Calculated properties

## Ga$_{3}$Pd [No. 63]
r²SCAN results
position of the reflectivity dip: 630 nm
dip reflectance: 64 %

## Zr$_{4}$ScTe$_{8}$ [No. 166]
r2SCAN+rVV10 results
position of the reflectivity dip: 480 nm
dip reflectance: 24 %

## CaBa$_{2}$ [No. 166]
r²SCAN results
position of the reflectivity dip: 540 nm
dip reflectance: 56 %

## Cu5Zn4 [I4/mmm]
r²SCAN results
position of the reflectivity dip: 470 nm
dip reflectance: 55 %

## RuMg$_{2}$LaSr [No. 123]
r²SCAN results
position of the reflectivity dip: 620 nm
dip reflectance: 38 %

## Au$_{4}$Na$_{6}$K [No. 187]
r²SCAN results
position of the reflectivity dip: 600 nm
dip reflectance: 30 %

## InAuAg$_{2}$Ca$_{4}$ [No. 166]
r²SCAN results
position of the reflectivity dip: 520 nm
dip reflectance: 33 %

## ordered Y$_{3}$PSe$_{0.5}$S$_{1.5}$ [No. 12]
r²SCAN results
position of the reflectivity dip: 530 nm
dip reflectance: 5 %

## Ag$_{5}$Y$_{4}$Ba [No. 123]
r²SCAN results
position of the reflectivity dip: 540 nm
dip reflectance: 34 %

## Ti5WIr4 [P4/mmm]
r²SCAN results
position of the reflectivity dip: 450 nm
dip reflectance: 49 %

## Al$_{4}$RhEuSi$_{2}$ [No. 123]
r²SCAN results
position of the reflectivity dip: 400 nm
dip reflectance: 48 %

## GaCuZrSc [No. 216]
r²SCAN results
position of the reflectivity dip: 400 nm
dip reflectance: 39 %

## Sn$_{2}$AgMg$_{2}$ [No. 65]
r²SCAN results
position of the reflectivity dip: 440 nm
dip reflectance: 78 %

## PtSc$_{2}$Ge$_{2}$ [No. 127]
r²SCAN results
position of the reflectivity dip: 630 nm
dip reflectance: 45 %

## Zr$_{2}$YN$_{3}$ [No. 164]
r²SCAN results
position of the reflectivity dip: 420 nm
dip reflectance: 9 %

## Al$_{10}$Ir$_{2}$Y [No. 63]
r²SCAN results
position of the reflectivity dip: 700 nm
dip reflectance: 56 %